At the DFT-r2SCAN level, an O atom (bonded to 1 In, 1 Ga and 2 Zn; 3.45 Å from the defect) at an O vacancy (charge 0; the missing O was bonded to 1 In, 1 Ga and 1 Zn; nearest metals In at 1.4 Å, Ga at 1.6 Å, Zn at 2.3 Å, Zn at 2.8 Å and Zn at 3.0 Å) in amorphous InGaZnO4 (a-InGaZnO4) (remark: such values missed their lab check; a learned potential made the glass) shows a ¹⁷O NMR quadrupolar coupling parameter C_Q of 3.06 MHz and an electric field gradient asymmetry parameter of 0.27.

According to DLPNO-CCSD(T)/CBS//B3LYP-D4 plus ωB97M-V/SMD solvation, the aq. reaction producing SiF2(GeH3)2 + H2 from HF + SiHF(GeH3)2 (undissociated species, c = 1 mol/L, pure H2O as implicit solvent only) (remark: checked against only a few measurements; the continuum hydrates HF too weakly) has a ΔG_rxn at 25 °C of -103.9 kJ mol⁻¹.

According to HSE06-D3//r2SCAN+rVV10, hydroxylated α-Al2O3(0001) (15.3 bridging OH per nm²) with adsorbed CF3COOH (adsorbed as the whole molecule, 0.73 per square nanometre) (remark: not checked against measurements; partly dissociated, with a bond stretched by over 18%) has an adsorption energy E_ads (negative = exothermic) of -1.16 eV.

According to harmonic transition-state theory on RPBE//rev-vdW-DF2, CH2CC(O)CCHCHC* + O* → CHCC(O)CCHCHC* + OH* on Ir(111) (remark: close to its periodic image, so may depend on the cell's size; a much lower path may exist) has a log10 k_fwd (s⁻¹ per site, unit coverages) at 200 °C of 0.5, a log10 k_fwd (s⁻¹ per site, unit coverages) at 300 °C of 2.7, a log10 k_fwd (s⁻¹ per site, unit coverages) at 400 °C of 4.3 and a log₁₀(k_−1/s⁻¹), reverse step, per site with θ = 1 for each reacting adsorbate, T = 300 °C of 3.3.

At the B3LYP-D4/C-PCM level, aqueous Si–N bond cleavage in Si(NH2)3-NH2 (Si3N4 cluster model) by H2O with the assistance of H3PO4 (3 added explicit waters, c(etchant) = 1 mol/L, along the associative path) (remark: this method missed its lab check; ωB97M-V's Si-N barriers are far below those from measured etch rates) shows a free energy difference at 25 °C between the two points that fix the ωB97M-V barrier (upper minus lower) of 31.7 kJ mol⁻¹.

At the ωB97X-D3(BJ) level, gaseous RuOF2⁻ (doublet, anion of: difluorooxoruthenium) shows a Ru–O interatomic distance of 1.655 Å, a distance from the ruthenium centre to a ligand fluorine atom of 1.928 Å, a fluorine–ruthenium–fluorine angle of 110 deg and an angle between the Ru–F and Ru–O bonds of 125 deg.

According to r2SCAN+rVV10//rev-vdW-DF2, AlH2 adsorbed at the Al-terminated γ-TiAl(110) surface (remark: the same calculation in rev-vdW-DF2 missed its lab check; some starts fell apart, so it may be short-lived; the slab's lower magnetic state isn't used) has a ΔE_form with Al(s) and H2(g) as reference states of -0.57 eV.

At the DFT-HSE06 level, a Si•(Si₂Ge) dangling bond near the SiO2/Si0.5Ge0.5(001) interface with the Si0.5Ge0.5 held to the Si in-plane lattice (0.8 Å into the Si0.5Ge0.5 from interface 2, total charge 0, reaction: Si• + HF → Si-F + H) (remark: one path at one site in one model; the bonds that change differ from those named; the released atom ends up bonded, not free; not checked against measurements) shows a ΔE‡ (forward) of 1.37 eV, a reverse reaction barrier of 2.05 eV and a total-energy change from initial to final state of -0.68 eV.

According to B2GP-PLYP-D3(BJ)//ωB97X-D3(BJ), the gas-phase dissociative electron attachment e⁻ + AlMe2(CH2tBu) → AlMe(CH2tBu)⁻ + CH3 (remark: not checked against measurements) has a minimum energy thermochemically required for the reaction at 0 K of 2.54 eV.

At the PBE0-D3(BJ)//ωB97X-D3(BJ) level, the gas-phase dissociation ZnMe(OPh) → ZnMe + OPh (remark: not checked against measurements) shows a bond dissociation energy at 0 K of 3.04 eV.

According to PBEsol + defect scattering theory, Sb_Al in ruthenium aluminide (RuAl) in Pm-3m, No. 221 (remark: not checked against measurements) has a dρ_0/dc (c → 0) of 0.417 μΩ cm per at.%.

According to DFT-PBEsol, Ca_Ge in diamond-cubic germanium (-2 charge state, Ca relaxes to an interstitial-like position next to the vacated site) (remark: its small supercell probably lowers the symmetry; from a small supercell, whose images affect the defect strongly; the host's gap nearly or wholly closes in this functional; rough, as an atom is too loosely held to be harmonic; sensitive to a small gap between the defect's levels) has a Ca–Ge stretching force constant for the 3 nearest Ge atoms among the neighbors of Ca and of its initial site of 3.7 eV/Å², a radial force constant for the 4th shortest Ca–Ge contact (counting Ge atoms neighbouring Ca or its unrelaxed site) of 3.4 eV/Å² and a Ca–Ge stretching force constant for the 5th to 7th nearest Ge among the neighbors of Ca and of its initial site of 1.1 eV/Å².